First-principles data

Compound & Space group & Method & Remark & Formation energy [eV/atom] \\
\hline
intermetallic Ba$_2$AuAl$_2$ & R$\bar{3}$m, #166 & HSE & - & -0.42 \\
cadmium mercury zinc sulfide (CdHg$_2$ZnS$_4$) & I$\bar{4}$2m, #121 & r²SCAN+rVV10+SOC & - & -0.60 \\
InGaBAlSb$_4$ & Pm, #6 & BLYP & - & 0.00 \\
Zn$_3$Hg$_3$Se$_5$Te & P3m1, #156 & r²SCAN+SOC & - & -0.49 \\
Mg3NCl2I & Pm & rVV10 & - & -1.41 \\
ZnIn$_2$GeN$_4$ & I$\bar{4}$2m, #121 & GGA-PBEsol & - & -0.11 \\
CuBiW2O8 & P1 & GGA-PBEsol & - & -1.78 \\
hafnium titanium nitride (Hf$_2$TiN$_3$) & Immm, #71 & LDA & doubtful: it includes the strain energy of another functional's geometry & -2.17 \\
Li2Cd2PBi & R3m & TPSS & doubtful: it includes the strain energy of another functional's geometry & -0.30 \\
magnesium zirconium carbide (MgZr$_2$C) & P6$_3$/mmc, #194 & MACE-MPA-0 (machine-learned potential) & - & -0.49 \\
PtTeClF & P$\bar{1}$, #2 & r²SCAN+rVV10 & - & -1.02 \\
intermetallic Ni$_2$AuSn$_2$ & P3m1, #156 & HSE & - & -0.24 \\
CsPdBr3 & C2/m & optB88-vdW & - & -1.20 \\
copper aluminum silicide (CuAl$_4$Si) & I4$_1$/amd, #141 & LAK & doubtful: it includes the strain energy of another functional's geometry & 0.03 \\
YScZnAg & P4mm & GGA-PBEsol & - & -0.34 \\
intermetallic TiMo$_2$Cu & F$\bar{4}$3m, #216 & r²SCAN & - & 0.07 \\
strontium cadmium tin silicide (SrCd$_2$SnSi) & I4mm, #107 & SCAN+rVV10 & - & -0.30 \\
intermetallic W$_3$Rh & Immm, #71 & r²SCAN+rVV10 & doubtful: it includes the strain energy of another functional's geometry & 0.17 \\
Ca$_2$Ag$_2$SeTeF$_2$ & P4mm, #99 & LDA & - & -2.03 \\
molybdenum germanide (Mo$_2$Ge) & P$\bar{3}$1m, #162 & LDA & doubtful: it includes the strain energy of another functional's geometry & 0.39 \\
La2CdAl7 & P4mm & GGA-PBEsol & - & -0.34 \\
intermetallic MgYPdRh & F$\bar{4}$3m, #216 & PET-OMAD-S (machine-learned potential) & - & -0.72 \\
magnesium lanthanum iron selenide (MgLa$_2$FeSe$_6$) & R$\bar{3}$, #148 & r²SCAN & doubtful & -1.41 \\
Zr2SiGeO8 & I-4m2 & r²SCAN & - & -3.14 \\